| crystal | symmetry | system | method | remark | result | expt. |
|---|---|---|---|---|---|---|
| MgZn$_{2}$Te$_{3}$ | #156 | - | r2SCAN | - | volume 30.2 Å3/atom | - |
| SnCuO$_{2}$ | #99 | - | PBE+D3 | doubtful: it includes the strain energy of another functional's geometry | ΔH$_{f}$ -0.75 eV/atom | - |
| fluorite-type CoSi$_{2}$ | - | (3 1 1) slab, 4.8 Å film | PBEsol | - | E$_{vac}$ − E$_{F}$ 4.77 eV | CoSi2 (Fm-3m): work function = 4.62 eV (polycrystal) |
| 4H-SiC | #186 | (10$\bar{1}$0) slab, 5.3 Å film, hydrogen-capped | LDA | - | ionisation energy 5.07 eV | - |
| Sn$_{3}$Ge$_{4}$Si$_{3}$ | #8 | - | PBEsol | - | a-axis lattice constant 7.190 angstrom; b 4.154 angstrom; lattice parameter c 17.14 angstrom; ρ 4.789 g/cm3; mean distance to the closest neighbouring atom 2.503 angstrom; avg. distance from Si to its 4 NNs 2.539 angstrom | - |
| Zr4C3N | Pm-3m | - | PBEsol | - | Debye temperature from elastic constants 730.8 K | - |
| CdHgZnSe$_{3}$ | #156 | (11$\bar{2}$0) slab, 8.6 Å film | PBE | - | ionisation energy 5.61 eV | - |
| TiTaNb2N4 | P3m1 | neutral N vacancy (next to 3 Ta and 3 Ti), under +1.5% of biaxial strain in the (0001) plane, 32-atom cell, from the pure elements | PBEsol | - | defect formation energy 3.12 eV | - |
| NbP | #109 | (1 1 0) slab, 8.2 Å film | PBEsol | - | mean distance to the closest neighbouring atom 2.460 angstrom; z$_{max}$ − z$_{min}$ of the slab's atomic positions 7.147 angstrom; min. internuclear distance 2.380 angstrom | - |
| Fe$_{2}$PtNi | #47 | - | LDA | - | magnetization M 1.58 Bohr magnetons per atom | - |
| FeCo2Ni | Cmmm | - | PBE | - | average DOS within approximately ±0.4 eV of the Fermi level 1.062 states/eV per atom; electron spin polarization in an energy window around E$_{F}$ -60.58 %; maximum atom-resolved spin moment 2.561 μB | - |
| In$_{3}$Ga$_{2}$AlN$_{6}$ | #8 | Ge$_{\mathrm{Ga}}$ (site 1 of 2), 1 in 6 | r2SCAN+rVV10 | - | substitutional energy 1.50 eV | - |